Simulation summary

Ca3RhN3 [#63]; r²SCAN; ratio of bulk to shear moduli (K/G): 1.80; longitudinal wave speed cL: 6.41 km s⁻¹; S-wave velocity VS: 3.63 km s⁻¹; average sound speed v_avg: 4.03 km s⁻¹; θ_Debye: 481 K; minimum phonon thermal conductivity: 1.2 W/m·K
In3WO7 [P1]; r²SCAN+U; ratio of bulk to shear moduli (K/G): 2.45; longitudinal wave speed cL: 5.81 km s⁻¹; S-wave velocity VS: 2.99 km s⁻¹; average sound speed v_avg: 3.34 km s⁻¹; θ_Debye: 433 K; minimum phonon thermal conductivity: 1.2 W/m·K
PbHoCuSe3 [#62]; r²SCAN; ratio of bulk to shear moduli (K/G): 2.02; longitudinal wave speed cL: 3.36 km s⁻¹; S-wave velocity VS: 1.84 km s⁻¹; average sound speed v_avg: 2.05 km s⁻¹; θ_Debye: 211 K; minimum phonon thermal conductivity: 0.47 W/m·K
Pr2ZrS5 [#62]; r²SCAN; ratio of bulk to shear moduli (K/G): 1.94; longitudinal wave speed cL: 5.25 km s⁻¹; S-wave velocity VS: 2.90 km s⁻¹; average sound speed v_avg: 3.23 km s⁻¹; θ_Debye: 344 K; minimum phonon thermal conductivity: 0.78 W/m·K
Sc5PS5 [#12]; r²SCAN (remark: metallic, and in good metals electrons carry most of the heat); ratio of bulk to shear moduli (K/G): 1.45; longitudinal wave speed cL: 7.25 km s⁻¹; S-wave velocity VS: 4.35 km s⁻¹; average sound speed v_avg: 4.81 km s⁻¹; θ_Debye: 533 K; minimum phonon thermal conductivity: 1.2 W/m·K
Y2Pd4InSn [#164]; r²SCAN (remark: metallic, and in good metals electrons carry most of the heat); ratio of bulk to shear moduli (K/G): 2.89; longitudinal wave speed cL: 4.36 km s⁻¹; S-wave velocity VS: 2.12 km s⁻¹; average sound speed v_avg: 2.39 km s⁻¹; θ_Debye: 261 K; minimum phonon thermal conductivity: 0.65 W/m·K
La3SnO [#65]; r²SCAN+rVV10 (remark: metallic, and in good metals electrons carry most of the heat); ratio of bulk to shear moduli (K/G): 1.92; longitudinal wave speed cL: 3.97 km s⁻¹; S-wave velocity VS: 2.20 km s⁻¹; average sound speed v_avg: 2.45 km s⁻¹; θ_Debye: 246 K; minimum phonon thermal conductivity: 0.53 W/m·K
Ba2SrSnN [#123]; r²SCAN+rVV10 (remark: metallic, and in good metals electrons carry most of the heat); ratio of bulk to shear moduli (K/G): 1.69; longitudinal wave speed cL: 3.74 km s⁻¹; S-wave velocity VS: 2.15 km s⁻¹; average sound speed v_avg: 2.39 km s⁻¹; θ_Debye: 225 K; minimum phonon thermal conductivity: 0.45 W/m·K
K2PdF6 [#164]; r²SCAN; ratio of bulk to shear moduli (K/G): 2.04; longitudinal wave speed cL: 3.78 km s⁻¹; S-wave velocity VS: 2.06 km s⁻¹; average sound speed v_avg: 2.30 km s⁻¹; θ_Debye: 280 K; minimum phonon thermal conductivity: 0.74 W/m·K
Na5UO2(HSO4)(SO4)3·H2O [#2]; r²SCAN; ratio of bulk to shear moduli (K/G): 1.94; longitudinal wave speed cL: 4.28 km s⁻¹; S-wave velocity VS: 2.37 km s⁻¹; average sound speed v_avg: 2.64 km s⁻¹; θ_Debye: 339 K; minimum phonon thermal conductivity: 0.94 W/m·K
Hf6RhBi2 [#189]; r²SCAN (remark: metallic, and in good metals electrons carry most of the heat); ratio of bulk to shear moduli (K/G): 1.96; longitudinal wave speed cL: 3.94 km s⁻¹; S-wave velocity VS: 2.17 km s⁻¹; average sound speed v_avg: 2.42 km s⁻¹; θ_Debye: 258 K; minimum phonon thermal conductivity: 0.59 W/m·K
C-type AlP3O9 [#9]; r²SCAN; ratio of bulk to shear moduli (K/G): 1.07; longitudinal wave speed cL: 7.30 km s⁻¹; S-wave velocity VS: 4.71 km s⁻¹; average sound speed v_avg: 5.17 km s⁻¹; θ_Debye: 683 K; minimum phonon thermal conductivity: 1.8 W/m·K
Co3Zn [#123]; r²SCAN (remark: metallic, and in good metals electrons carry most of the heat); ratio of bulk to shear moduli (K/G): 2.03; longitudinal wave speed cL: 5.78 km s⁻¹; S-wave velocity VS: 3.15 km s⁻¹; average sound speed v_avg: 3.52 km s⁻¹; θ_Debye: 465 K; minimum phonon thermal conductivity: 1.3 W/m·K
Hf3Nb3Al2 [#47]; r²SCAN (remark: metallic, and in good metals electrons carry most of the heat); ratio of bulk to shear moduli (K/G): 2.38; longitudinal wave speed cL: 4.70 km s⁻¹; S-wave velocity VS: 2.44 km s⁻¹; average sound speed v_avg: 2.73 km s⁻¹; θ_Debye: 306 K; minimum phonon thermal conductivity: 0.76 W/m·K
CsNaHgS2 [#67]; r²SCAN+rVV10; ratio of bulk to shear moduli (K/G): 1.95; longitudinal wave speed cL: 2.66 km s⁻¹; S-wave velocity VS: 1.47 km s⁻¹; average sound speed v_avg: 1.64 km s⁻¹; θ_Debye: 158 K; minimum phonon thermal conductivity: 0.33 W/m·K
C8H7N3O4 [P-1]; r²SCAN+rVV10; ratio of bulk to shear moduli (K/G): 2.36; longitudinal wave speed cL: 4.19 km s⁻¹; S-wave velocity VS: 2.18 km s⁻¹; average sound speed v_avg: 2.44 km s⁻¹; θ_Debye: 346 K; minimum phonon thermal conductivity: 1.1 W/m·K
Y4Ru3Ag [P4/mmm]; r²SCAN (remark: metallic, and in good metals electrons carry most of the heat); ratio of bulk to shear moduli (K/G): 2.37; longitudinal wave speed cL: 4.47 km s⁻¹; S-wave velocity VS: 2.33 km s⁻¹; average sound speed v_avg: 2.60 km s⁻¹; θ_Debye: 282 K; minimum phonon thermal conductivity: 0.67 W/m·K
La4GeTe3 [#65]; r²SCAN+rVV10 (remark: metallic, and in good metals electrons carry most of the heat); ratio of bulk to shear moduli (K/G): 1.86; longitudinal wave speed cL: 4.01 km s⁻¹; S-wave velocity VS: 2.24 km s⁻¹; average sound speed v_avg: 2.50 km s⁻¹; θ_Debye: 232 K; minimum phonon thermal conductivity: 0.46 W/m·K
Sr3Co3N5 [P-1]; r²SCAN; ratio of bulk to shear moduli (K/G): 2.24; longitudinal wave speed cL: 5.63 km s⁻¹; S-wave velocity VS: 2.98 km s⁻¹; average sound speed v_avg: 3.33 km s⁻¹; θ_Debye: 408 K; minimum phonon thermal conductivity: 1.1 W/m·K
ordered Cd0.875Zn0.125Te [#216]; r²SCAN+rVV10; ratio of bulk to shear moduli (K/G): 3.00; longitudinal wave speed cL: 3.30 km s⁻¹; S-wave velocity VS: 1.59 km s⁻¹; average sound speed v_avg: 1.78 km s⁻¹; θ_Debye: 164 K; minimum phonon thermal conductivity: 0.35 W/m·K
Nb2Co2Pd [#127]; r²SCAN (remark: metallic, and in good metals electrons carry most of the heat); ratio of bulk to shear moduli (K/G): 2.09; longitudinal wave speed cL: 5.83 km s⁻¹; S-wave velocity VS: 3.15 km s⁻¹; average sound speed v_avg: 3.52 km s⁻¹; θ_Debye: 432 K; minimum phonon thermal conductivity: 1.1 W/m·K
ordered Ta2.5Nb0.5Pt [#115]; r²SCAN (remark: metallic, and in good metals electrons carry most of the heat); ratio of bulk to shear moduli (K/G): 2.23; longitudinal wave speed cL: 4.75 km s⁻¹; S-wave velocity VS: 2.52 km s⁻¹; average sound speed v_avg: 2.81 km s⁻¹; θ_Debye: 324 K; minimum phonon thermal conductivity: 0.82 W/m·K
BaLa2CoO5 [#71]; r²SCAN+U; ratio of bulk to shear moduli (K/G): 2.41; longitudinal wave speed cL: 5.34 km s⁻¹; S-wave velocity VS: 2.76 km s⁻¹; average sound speed v_avg: 3.09 km s⁻¹; θ_Debye: 368 K; minimum phonon thermal conductivity: 0.97 W/m·K
Na6Hf2O7 [#2]; r²SCAN; ratio of bulk to shear moduli (K/G): 1.55; longitudinal wave speed cL: 5.51 km s⁻¹; S-wave velocity VS: 3.25 km s⁻¹; average sound speed v_avg: 3.60 km s⁻¹; θ_Debye: 457 K; minimum phonon thermal conductivity: 1.2 W/m·K
C5H11O6P [P-1]; r²SCAN+rVV10; ratio of bulk to shear moduli (K/G): 2.43; longitudinal wave speed cL: 3.53 km s⁻¹; S-wave velocity VS: 1.82 km s⁻¹; average sound speed v_avg: 2.04 km s⁻¹; θ_Debye: 296 K; minimum phonon thermal conductivity: 0.95 W/m·K
ReBr3 [#166]; r²SCAN+rVV10; ratio of bulk to shear moduli (K/G): 1.85; longitudinal wave speed cL: 2.10 km s⁻¹; S-wave velocity VS: 1.18 km s⁻¹; average sound speed v_avg: 1.31 km s⁻¹; θ_Debye: 126 K; minimum phonon thermal conductivity: 0.26 W/m·K
TeS2 [#5]; r²SCAN+rVV10; ratio of bulk to shear moduli (K/G): 1.74; longitudinal wave speed cL: 2.90 km s⁻¹; S-wave velocity VS: 1.66 km s⁻¹; average sound speed v_avg: 1.84 km s⁻¹; θ_Debye: 183 K; minimum phonon thermal conductivity: 0.38 W/m·K
α-NbPt3; r²SCAN (remark: metallic, and in good metals electrons carry most of the heat); ratio of bulk to shear moduli (K/G): 3.00; longitudinal wave speed cL: 4.67 km s⁻¹; S-wave velocity VS: 2.24 km s⁻¹; average sound speed v_avg: 2.52 km s⁻¹; θ_Debye: 300 K; minimum phonon thermal conductivity: 0.81 W/m·K
In2ZrSe3 [#11]; r²SCAN+rVV10; ratio of bulk to shear moduli (K/G): 1.99; longitudinal wave speed cL: 2.63 km s⁻¹; S-wave velocity VS: 1.44 km s⁻¹; average sound speed v_avg: 1.61 km s⁻¹; θ_Debye: 160 K; minimum phonon thermal conductivity: 0.34 W/m·K
Ba3CeRe2N8 [#164]; r²SCAN; ratio of bulk to shear moduli (K/G): 1.95; longitudinal wave speed cL: 4.60 km s⁻¹; S-wave velocity VS: 2.54 km s⁻¹; average sound speed v_avg: 2.83 km s⁻¹; θ_Debye: 321 K; minimum phonon thermal conductivity: 0.78 W/m·K
ScTiRuO6 [P-31c]; r²SCAN; ratio of bulk to shear moduli (K/G): 2.08; longitudinal wave speed cL: 7.97 km s⁻¹; S-wave velocity VS: 4.32 km s⁻¹; average sound speed v_avg: 4.82 km s⁻¹; θ_Debye: 643 K; minimum phonon thermal conductivity: 1.9 W/m·K
ordered SrIn0.5Ga0.5 [#11]; r²SCAN (remark: metallic, and in good metals electrons carry most of the heat); ratio of bulk to shear moduli (K/G): 1.45; longitudinal wave speed cL: 3.58 km s⁻¹; S-wave velocity VS: 2.14 km s⁻¹; average sound speed v_avg: 2.37 km s⁻¹; θ_Debye: 219 K; minimum phonon thermal conductivity: 0.42 W/m·K